Calculated properties

* bare NiSi(010), in the setting Pnma, whose b is the shortest axis, surface Si atom (bonded to 4 Ni and Si, and to C and Co of the adsorbate; 0.1 Å above the adsorbate-free surface's top heavy atom) beside intact adsorbed CoCp(CO)2, coverage 0.89 per nm²: RPBE ΔSCF on r2SCAN+rVV10 geometries (remark: its lab check passed, but had no case like this; the thin slab distorts; the surface is metastable, as it has a lower form; partly dissociated, with a bond stretched by over 18%; a bond of the surface opens) core-level Si 2p3/2 binding energy (from the Fermi level, calibrated to one measured line) 99.47 eV, core-level Si 2p3/2 binding-energy shift (relative to the substrate's own line) -0.21 eV
* Si-terminated bare CoSi2(111) surface (outermost trilayer Si-Co-Si), surface Si atom (bonded to 3 Co and 3 Si, and to O of the adsorbate; level with the adsorbate-free surface's top heavy atom) beside intact adsorbed Si(OEt)4, coverage 0.91 per nm²: RPBE ΔSCF on r2SCAN+rVV10 geometries (remark: its lab check passed, but had no case like this) core-level Si 2p3/2 binding energy (from the Fermi level, calibrated to one measured line) 99.83 eV, core-level Si 2p3/2 binding-energy shift (relative to the substrate's own line) 0.34 eV
* amorphous SiO2 with a surface OH density of 4.1 nm⁻², surface Si atom (bonded to 3 O, and to N of the adsorbate; 1.7 Å below the adsorbate-free surface's top heavy atom) beside the adsorbed product of the step OH* + aniline → NHPh* + H2O, coverage 0.69 per nm²: HSE06 ΔSCF on r2SCAN+rVV10 geometries (remark: its lab check passed, but had no case like this; one small patch, and a learned potential made the glass; the surface is metastable, as it has a lower form; the product may have lower forms) core-level Si 2p3/2 binding energy (from the vacuum level of the adsorbate-free surface, calibrated to one measured line) 108.57 eV, core-level Si 2p3/2 binding-energy shift (relative to the substrate's own line) -0.35 eV
* Si(100)-(2×1):H,NH2 with one of each on every dimer and all NH2 along the same edge of the row, surface Si atom (bonded to 3 Si, and to C of the adsorbate; 1.7 Å below the adsorbate-free surface's top heavy atom) beside reacted CO (turned into CH2NO (with NH2 from the slab, on Si)), coverage 0.85 per nm²: r2SCAN ΔSCF on r2SCAN+rVV10 geometries (remark: other products may be lower) core-level Si 2p3/2 binding energy (from the vacuum level of the adsorbate-free surface, calibrated to one measured line) 103.57 eV, core-level Si 2p3/2 binding-energy shift (relative to the substrate's own line) 0.33 eV, initial-state part of the Si 2p3/2 shift (relative to the substrate's own line) 0.13 eV, final-state (screening) part of the Si 2p3/2 shift (relative to the substrate's own line) 0.20 eV
* bare β-Si3N4(0001), surface Si atom (bonded to 3 N and H; 0.3 Å below the adsorbate-free surface's top heavy atom) beside intact adsorbed SiH4, coverage 0.67 per nm²: HSE06 ΔSCF on r2SCAN+rVV10 geometries (remark: its lab check passed, but had no case like this; the surface is metastable, as it has a lower form; at best metastable, as a reacted form is lower) core-level Si 2p3/2 binding energy (from the vacuum level of the adsorbate-free surface, calibrated to one measured line) 107.00 eV, core-level Si 2p3/2 binding-energy shift (relative to the substrate's own line) 0.19 eV
* H-terminated Si0.5Ge0.5(100)-(2×1) (one H per dimer atom), surface Si atom (bonded to H, Si and Ge, and to F of the adsorbate; level with the adsorbate-free surface's top heavy atom) beside reacted NF3 (split into F2N (on Ge) and F (on Si)), coverage 0.82 per nm²: r2SCAN ΔSCF on r2SCAN+rVV10 geometries (remark: one random arrangement of the alloy; other products may be lower) core-level Si 2p3/2 binding energy (from the vacuum level of the adsorbate-free surface, calibrated to one measured line) 105.28 eV, core-level Si 2p3/2 binding-energy shift (relative to the substrate's own line) 1.32 eV, initial-state part of the Si 2p3/2 shift (relative to the substrate's own line) 0.59 eV, final-state (screening) part of the Si 2p3/2 shift (relative to the substrate's own line) 0.73 eV